First-principles data

We ran vdW-DF-C09 on the (0 0 1) surface of ordered Hf0.2Zr0.8N (No. 87) (9.1 Å thick) (remark: doubtful: it includes the strain energy of another functional's geometry) and found that its surface energy γ is 2.03 J m-2.